Calculations on Sr₂Mg₂In₃ (No. 63) with DFT (r2SCAN) yield a states at the Fermi level of 0.56 per eV per atom.